We ran r2SCAN on CrSc2TeO8 (space group Cmmm, orthorhombic) and found that its rms vibrational amplitude of scandium along a single axis at T = 0 K is 0.041 Å, its rms vibrational amplitude of chromium along a single axis at T = 0 K is 0.036 Å, its rms vibrational amplitude of tellurium along a single axis at T = 0 K is 0.027 Å and its rms vibrational amplitude of oxygen along a single axis at T = 0 K is 0.054 Å.
We ran r2SCAN+rVV10 on WSeS (space group P-3m1) and found that its rms vibrational amplitude of tungsten along a single axis at T = 0 K is 0.027 Å, its rms vibrational amplitude of selenium along a single axis at T = 0 K is 0.036 Å and its rms vibrational amplitude of sulfur along a single axis at T = 0 K is 0.043 Å.